DFT results

According to DFT-HSE06, substitutional Pt on the Al site in aluminum nitride (charge -2, spin 1/2, about C1 symmetry, nucleus: Al with 4 N at 1.82 to 1.90 Å, 3.02 Å from the atom with the most spin) has a ²⁷Al C_Q of -4.97 MHz, an EFG asymmetry parameter η of 0.60, a Voronoi spin population of the atom of 0.010 electrons, a local s-channel spin population (PAW-sphere projection) of 0.001 electrons, a site-projected net spin of p character (PAW sphere) of 0.002 electrons and a d-orbital spin population in the atom's PAW sphere of 0.003 electrons.